Simulation summary

* BiSiS3(0001) surface in R-3: r2SCAN+rVV10 surface formation energy 0.1 J/m2
* Cu2NiAl in P4mm, (110) surface, no spin: r²SCAN work function Φ 4.8 eV